DFT results

NbS [P-3m1], neutral C interstitial, 36-atom cell
functional: SCAN
density of states within about 0.4 eV of the Fermi energy: 0.548 states/eV per atom

Co3Cu [Pm-3m]
functional: TPSS
density of states within about 0.4 eV of the Fermi energy: 0.995 states/eV per atom
spin polarization P close to the Fermi level: -71.96 %
maximum site-projected spin moment: 1.732 Bohr magnetons

CoCu [P-3m1]
functional: DFT-LDA
density of states within about 0.4 eV of the Fermi energy: 0.837 states/eV per atom
spin polarization P close to the Fermi level: -50.15 %
maximum site-projected spin moment: 1.655 Bohr magnetons

HfNbN2 [P3m1]
functional: DFT (PBEsol)
density of states within about 0.4 eV of the Fermi energy: 0.347 states/eV per atom

GaAl [R-3m], Sn substituting for Ga, 25% Sn
functional: DFT (PBE)
remark: doubtful: the k-mesh, or the interpolation on it, may be too coarse
density of states within about 0.4 eV of the Fermi energy: 0.406 states/eV per atom

beta-MnO2, neutral Mn vacancy (V(Mn)), 24-atom supercell
functional: LAK
density of states within about 0.4 eV of the Fermi energy: 0.445 states/eV per atom
spin polarization P close to the Fermi level: -25.16 %
net μ_spin per cell: 4.334 Bohr magnetons
maximum site-projected spin moment: 2.683 Bohr magnetons

TiInO3 [R3c]
functional: DFT (PBEsol)
density of states within about 0.4 eV of the Fermi energy: 0.413 states/eV per atom

Si2CGe [P3m1]
functional: DFT (r2SCAN)
density of states within about 0.4 eV of the Fermi energy: 0.175 states/eV per atom

MgScB4 [Pmmm], neutral Sc-on-Mg antisite, 24-atom cell
functional: DFT (PBEsol)
density of states within about 0.4 eV of the Fermi energy: 0.235 states/eV per atom

ZrTa2C3 [P21/m]
functional: DFT (PBEsol)
density of states within about 0.4 eV of the Fermi energy: 0.285 states/eV per atom

ZnNi2O4 [I41/a], In on the Zn site (In(Zn)), substitution level 1/4
functional: DFT (PBEsol)
density of states within about 0.4 eV of the Fermi energy: 0.517 states/eV per atom
spin polarization P close to the Fermi level: 82.63 %
net μ_spin per cell: 8.949 Bohr magnetons
maximum site-projected spin moment: 0.902 Bohr magnetons

HfZr2CN2 [P3m1], neutral N vacancy (V(N)) (next to 3 Hf and 3 Zr), 24-atom supercell
functional: vdW-DF-C09
density of states within about 0.4 eV of the Fermi energy: 0.299 states/eV per atom

IrPt7 [Cmmm], In substituting for Ir, 1 in 4
functional: DFT (r2SCAN)
density of states within about 0.4 eV of the Fermi energy: 1.297 states/eV per atom

Ca2Y2CAs2 [P-6m2], neutral H interstitial defect (H(i)), 28-atom supercell
functional: DFT (PBE)
remark: doubtful: the average over energy may be far from the value at the Fermi level itself, and can even change the other way
density of states within about 0.4 eV of the Fermi energy: 0.182 states/eV per atom

MoSiC2 [P-4m2]
functional: DFT (r2SCAN)
density of states within about 0.4 eV of the Fermi energy: 0.634 states/eV per atom

Ni2Zn2SbAs [P4mm], Ga on the As site (Ga(As)), substitution level 1/4
functional: DFT (r2SCAN)
density of states within about 0.4 eV of the Fermi energy: 0.345 states/eV per atom

Hf2Zr2C3 [R3m], neutral Hf vacancy (site 1 of 2), 28-atom cell
functional: DFT (PBEsol)
density of states within about 0.4 eV of the Fermi energy: 0.519 states/eV per atom

hexagonal Ag2O [P-3m1], Hg substituting for Ag, 1 in 18
functional: DFT-LDA
density of states within about 0.4 eV of the Fermi energy: 0.522 states/eV per atom

TiMo3C2N2 [P-3m1], O substituting for C, 12.5% O
functional: DFT (PBEsol)
density of states within about 0.4 eV of the Fermi energy: 0.368 states/eV per atom

La3Sc [Imm2], Hf on the Sc site (Hf(Sc)), x_Hf = 11.1%
functional: DFT (PBEsol)
density of states within about 0.4 eV of the Fermi energy: 1.637 states/eV per atom

MnNi2Al [Fm-3m], Cr substituting for Mn, 25% Cr
functional: WC
density of states within about 0.4 eV of the Fermi energy: 0.796 states/eV per atom
spin polarization P close to the Fermi level: -12.71 %
net μ_spin per cell: 14.47 Bohr magnetons
maximum site-projected spin moment: 3.133 Bohr magnetons

NbMoN2 [P-3m1]
functional: DFT (PBEsol)
density of states within about 0.4 eV of the Fermi energy: 0.446 states/eV per atom

Ti2TaGe3 [P2/c]
functional: LAK
density of states within about 0.4 eV of the Fermi energy: 0.513 states/eV per atom

NiCuSb2 [P-3m1], Al on the Ni site (Al(Ni)), x_Al = 16.7%
functional: DFT-LDA
density of states within about 0.4 eV of the Fermi energy: 0.408 states/eV per atom

corundum-type Ti2O3
functional: RPBE+U
density of states within about 0.4 eV of the Fermi energy: 0.327 states/eV per atom

L12 Ni3Fe [Pm-3m], Cu substituting for Fe, 1 in 8
functional: DFT (PBE)
density of states within about 0.4 eV of the Fermi energy: 0.881 states/eV per atom
spin polarization P close to the Fermi level: -56.00 %
maximum site-projected spin moment: 2.897 Bohr magnetons

Nb2W2Mo [I4/mmm], Hf substituting for Nb, 25% Hf
functional: DFT-LDA
density of states within about 0.4 eV of the Fermi energy: 0.622 states/eV per atom

h-ZrRuP [P-62m]
functional: DFT (PBEsol)
density of states within about 0.4 eV of the Fermi energy: 0.528 states/eV per atom

Ti6SeS5 [P-6m2]
functional: DFT (PBE)
remark: doubtful: the average over energy may be far from the value at the Fermi level itself, and can even change the other way
density of states within about 0.4 eV of the Fermi energy: 0.632 states/eV per atom

HfZrTi2Si4 [Pm], As on the Si site (As(Si)) (site 3 of 4), x_As = 25%
functional: DFT (PBEsol)
density of states within about 0.4 eV of the Fermi energy: 0.475 states/eV per atom

α-Pt2Si, Ge on the Si site (Ge(Si)), substitution level 1/8
functional: DFT (PBE)
density of states within about 0.4 eV of the Fermi energy: 0.280 states/eV per atom

HfGa2-type TiAl2
functional: DFT (r2SCAN)
density of states within about 0.4 eV of the Fermi energy: 0.410 states/eV per atom